Gd$_2$O$_5$Si (C2/c), at 600 K
functional: r2SCAN meta-GGA
κ$_L$,a: 1.8 W/mK
κ$_{lat}$ (b axis): 1.7 W/mK
c-axis phonon thermal conductivity k$_{ph}$: 1.8 W/mK

HoCrO3 (Pnma), at 300 K
functional: r2SCAN+U
κ$_{ph}$: 9.3 W/mK
lattice thermal conductivity κ$_l$ in the absence of isotopic disorder: 9.3 W/mK
lattice contribution to the thermal conductivity with 100 nm grains: 5.0 W/mK
lattice thermal diffusivity (D$_{lat}$): 3.2 mm²/s
isochoric volumetric heat capacity: 2.91 MJ/(m³ K)
anharmonic phonon line width in % of frequency (heat-capacity-weighted average): 1.4

N$_3$Sr$_3$V (Cmcm), at 600 K
functional: r2SCAN meta-GGA
κ$_L$,a: 2.0 W/mK
κ$_{lat}$ (b axis): 2.1 W/mK
c-axis phonon thermal conductivity k$_{ph}$: 2.2 W/mK

K2ZrGe2O7 (C2/c), at 600 K
functional: r2SCAN meta-GGA
κ$_{ph}$: 1.4 W/mK
lattice thermal conductivity κ$_l$ in the absence of isotopic disorder: 1.4 W/mK
lattice contribution to the thermal conductivity with 100 nm grains: 1.4 W/mK
lattice thermal diffusivity (D$_{lat}$): 0.54 mm²/s
isochoric volumetric heat capacity: 2.64 MJ/(m³ K)
anharmonic phonon line width in % of frequency (heat-capacity-weighted average): 7.0

B$_4$Ba$_5$F$_2$O$_{12}$Zn$_2$ (C2/c), at 300 K
functional: r2SCAN meta-GGA
κ$_{ph}$: 1.1 W/mK
lattice thermal conductivity κ$_l$ in the absence of isotopic disorder: 1.1 W/mK
lattice contribution to the thermal conductivity with 100 nm grains: 0.95 W/mK
lattice thermal diffusivity (D$_{lat}$): 0.53 mm²/s
isochoric volumetric heat capacity: 2.07 MJ/(m³ K)
anharmonic phonon line width in % of frequency (heat-capacity-weighted average): 4.8

AsMnO$_6$Sr$_2$ (I4/m), at 600 K
functional: r2SCAN+U
κ$_{ph}$: 2.8 W/mK
lattice thermal conductivity κ$_l$ in the absence of isotopic disorder: 2.8 W/mK
lattice contribution to the thermal conductivity with 100 nm grains: 2.5 W/mK
lattice thermal diffusivity (D$_{lat}$): 0.84 mm²/s
isochoric volumetric heat capacity: 3.38 MJ/(m³ K)
anharmonic phonon line width in % of frequency (heat-capacity-weighted average): 6.1

NaSmTe$_2$ (R$\bar{3}$m), at 300 K
functional: r2SCAN+rVV10
κ$_L$,a: 2.7 W/mK
κ$_{lat}$ (b axis): 2.7 W/mK
c-axis phonon thermal conductivity k$_{ph}$: 1.3 W/mK

wurtzite OZn (P6$_3$mc), at 300 K
functional: r2SCAN meta-GGA
κ$_L$,a: 46 W/mK
κ$_{lat}$ (b axis): 46 W/mK
c-axis phonon thermal conductivity k$_{ph}$: 53 W/mK
experimental value: thermal conductivity = 60 W/(m K) (wurtzite, in the basal plane), thermal conductivity = 54 W/(m K) (single crystal, along c, 300 K)

MgMnO$_6$Sb (P$\bar{3}$1c), at 300 K
functional: r2SCAN+U
remark: metallic, and in good metals electrons carry most of the heat; the lattice part leaves out scattering by electrons, so may be too high
κ$_{ph}$: 5.4 W/mK
lattice thermal conductivity κ$_l$ in the absence of isotopic disorder: 5.4 W/mK
lattice contribution to the thermal conductivity with 100 nm grains: 3.8 W/mK
lattice thermal diffusivity (D$_{lat}$): 1.9 mm²/s
isochoric volumetric heat capacity: 2.86 MJ/(m³ K)
anharmonic phonon line width in % of frequency (heat-capacity-weighted average): 2.1

In2GeS4 (Pnma), at 600 K
functional: r2SCAN meta-GGA
κ$_L$,a: 0.64 W/mK
κ$_{lat}$ (b axis): 1.9 W/mK
c-axis phonon thermal conductivity k$_{ph}$: 1.0 W/mK

SrCa3Se4 (P4/mmm), at 600 K
functional: r2SCAN+rVV10
κ$_{ph}$: 5.0 W/mK
lattice thermal conductivity κ$_l$ in the absence of isotopic disorder: 5.1 W/mK
lattice contribution to the thermal conductivity with 100 nm grains: 3.5 W/mK
lattice thermal diffusivity (D$_{lat}$): 3.3 mm²/s
isochoric volumetric heat capacity: 1.52 MJ/(m³ K)
anharmonic phonon line width in % of frequency (heat-capacity-weighted average): 2.5

B$_2$O$_4$Sr (P2$_1$/c), at 600 K
functional: r2SCAN meta-GGA
κ$_{ph}$: 4.4 W/mK
lattice thermal conductivity κ$_l$ in the absence of isotopic disorder: 4.4 W/mK
lattice contribution to the thermal conductivity with 100 nm grains: 3.7 W/mK
lattice thermal diffusivity (D$_{lat}$): 1.3 mm²/s
isochoric volumetric heat capacity: 3.40 MJ/(m³ K)
anharmonic phonon line width in % of frequency (heat-capacity-weighted average): 2.3

Co$_3$MgMnO$_8$ (C2), at 300 K
functional: r2SCAN+U
κ$_{ph}$: 24 W/mK
lattice thermal conductivity κ$_l$ in the absence of isotopic disorder: 24 W/mK
lattice contribution to the thermal conductivity with 100 nm grains: 15 W/mK
lattice thermal diffusivity (D$_{lat}$): 8.6 mm²/s
isochoric volumetric heat capacity: 2.78 MJ/(m³ K)
anharmonic phonon line width in % of frequency (heat-capacity-weighted average): 0.78

O$_4$SrTe (Pbcn), at 300 K
functional: r2SCAN meta-GGA
κ$_{ph}$: 3.0 W/mK
lattice thermal conductivity κ$_l$ in the absence of isotopic disorder: 3.0 W/mK
lattice contribution to the thermal conductivity with 100 nm grains: 2.2 W/mK
lattice thermal diffusivity (D$_{lat}$): 1.5 mm²/s
isochoric volumetric heat capacity: 2.03 MJ/(m³ K)
anharmonic phonon line width in % of frequency (heat-capacity-weighted average): 1.8

Mg2SnGeN4 (Pmn21), at 300 K
functional: r2SCAN meta-GGA
κ$_L$,a: 59 W/mK
κ$_{lat}$ (b axis): 42 W/mK
c-axis phonon thermal conductivity k$_{ph}$: 55 W/mK

RhSiTe3 (R-3), at 600 K
functional: r2SCAN+rVV10
κ$_L$,a: 11 W/mK
κ$_{lat}$ (b axis): 11 W/mK
c-axis phonon thermal conductivity k$_{ph}$: 0.81 W/mK

FeGeOS (Pca2$_1$), at 300 K
functional: r2SCAN meta-GGA
κ$_L$,a: 1.5 W/mK
κ$_{lat}$ (b axis): 2.3 W/mK
c-axis phonon thermal conductivity k$_{ph}$: 2.7 W/mK

orthorhombic perovskite InO$_3$Pr, at 300 K
functional: r2SCAN meta-GGA
κ$_{ph}$: 3.9 W/mK
lattice thermal conductivity κ$_l$ in the absence of isotopic disorder: 3.9 W/mK
lattice contribution to the thermal conductivity with 100 nm grains: 2.7 W/mK
lattice thermal diffusivity (D$_{lat}$): 1.6 mm²/s
isochoric volumetric heat capacity: 2.47 MJ/(m³ K)
anharmonic phonon line width in % of frequency (heat-capacity-weighted average): 3.4

monazite-type BiO$_4$P (P2$_1$/c), at 300 K
functional: r2SCAN meta-GGA
κ$_L$,a: 1.7 W/mK
κ$_{lat}$ (b axis): 1.4 W/mK
c-axis phonon thermal conductivity k$_{ph}$: 1.6 W/mK

AgO$_8$P$_2$Pd$_2$ (Fddd), at 600 K
functional: r2SCAN meta-GGA
κ$_{ph}$: 2.7 W/mK
lattice thermal conductivity κ$_l$ in the absence of isotopic disorder: 2.7 W/mK
lattice contribution to the thermal conductivity with 100 nm grains: 2.1 W/mK
lattice thermal diffusivity (D$_{lat}$): 0.88 mm²/s
isochoric volumetric heat capacity: 3.09 MJ/(m³ K)
anharmonic phonon line width in % of frequency (heat-capacity-weighted average): 3.7

Mg2BN2Cl (Pbca), at 300 K
functional: r2SCAN meta-GGA
κ$_{ph}$: 2.6 W/mK
lattice thermal conductivity κ$_l$ in the absence of isotopic disorder: 2.7 W/mK
lattice contribution to the thermal conductivity with 100 nm grains: 2.1 W/mK
lattice thermal diffusivity (D$_{lat}$): 1.3 mm²/s
isochoric volumetric heat capacity: 2.09 MJ/(m³ K)
anharmonic phonon line width in % of frequency (heat-capacity-weighted average): 2.7

spinel CoCr$_2$O$_4$ (Fd$\bar{3}$m), at 600 K
functional: r2SCAN+U
κ$_{ph}$: 23 W/mK
lattice thermal conductivity κ$_l$ in the absence of isotopic disorder: 23 W/mK
lattice contribution to the thermal conductivity with 100 nm grains: 12 W/mK
lattice thermal diffusivity (D$_{lat}$): 6.2 mm²/s
isochoric volumetric heat capacity: 3.65 MJ/(m³ K)
anharmonic phonon line width in % of frequency (heat-capacity-weighted average): 1.1

O3 Sb1 Sm3 (C2/m), at T = 600 K
functional: r2SCAN meta-GGA
κ$_{ph}$: 1.4 W/mK
lattice thermal conductivity κ$_l$ in the absence of isotopic disorder: 1.4 W/mK
lattice contribution to the thermal conductivity with 100 nm grains: 1.2 W/mK
lattice thermal diffusivity (D$_{lat}$): 0.72 mm²/s
isochoric volumetric heat capacity: 2.00 MJ/(m³ K)
anharmonic phonon line width in % of frequency (heat-capacity-weighted average): 6.7

KP$_2$S$_6$Sm (P2$_1$), at 600 K
functional: r2SCAN meta-GGA
κ$_L$,a: 0.75 W/mK
κ$_{lat}$ (b axis): 0.75 W/mK
c-axis phonon thermal conductivity k$_{ph}$: 0.38 W/mK